Calculated properties

crystal, space group, theory, remark, formation enthalpy [eV atom⁻¹]
orthorhombic iron niobium oxide (FeNbO4), #22, GGA-PBEsol, doubtful: it includes the strain energy of another functional's geometry, -2.16
orthorhombic Ba2 Cl1 F1 O1, #67, MS2, doubtful: it includes the strain energy of another functional's geometry, -2.99
Mn4GaAlB4, Cmmm, GGA-PBEsol, -, -0.43
monoclinic Cd1 Mn1 O5 Si1, #15, PBE+U, -, -2.24
monoclinic scandium indium nitride (Sc3InN4), #12, PET-OMat-S+D3(BJ) (machine-learned potential), -, -1.54
trigonal Nb2 S1 Se3, #156, DFT-LDA, doubtful: it includes the strain energy of another functional's geometry, -0.98
HfSi3O8, C2, WC, doubtful: it includes the strain energy of another functional's geometry, -2.86
tetragonal Cl1 Co1 Mg1 P1, #119, MACE-MPA-0 (machine-learned potential), not the ground state, -0.40
tetragonal calcium copper tin oxide (CaCuSnO4), #107, MACE-MPA-0 (machine-learned potential), -, -1.68
YAlGa6N8, C2/m, r²SCAN, doubtful, -0.47
Ba2SrSn3O9, P4/mmm, r²SCAN, -, -2.46
tetragonal strontium lead titanium oxide (SrPbTi2O6), #121, vdW-DF2, doubtful: it includes the strain energy of another functional's geometry, -3.05
trigonal indium aluminum nitride (In5AlN6), #156, GGA-PBEsol, -, -0.18
orthorhombic Al4 As1 P2 Sb1, #25, SCAN, doubtful: it includes the strain energy of another functional's geometry, -0.53
NbAg, Pmma, GGA-PBE, -, 0.28
rhombohedral niobium vanadium molybdenum oxide (NbV2MoO6), #146, GGA-PBEsol, doubtful, -2.21